Computed values

[DFT-r2SCAN] A-type La2O3, Zr–vacancy complex (ZrLa–VLa), charge state -2 (remark: such values missed their lab check, which had only other elements): ΔEB(La 3d) w.r.t. perfect bulk (initial-state approx., 1 atom, 3.2 Å from defect center) = -0.09 eV, ΔEB(La 3d) w.r.t. perfect bulk (initial-state approx., 1 atom, 4.4 Å from defect center) = -0.39 eV, ΔEB(La 3d) w.r.t. perfect bulk (initial-state approx., 1 atom, 5.0 Å from defect center) = 0.12 eV, ΔEB(La 3d) w.r.t. perfect bulk (initial-state approx., 1 atom, 5.9 Å from defect center) = -0.44 eV, ΔEB(La 3d) w.r.t. perfect bulk (initial-state approx., 1 atom, 7.0 Å from defect center) = -0.40 eV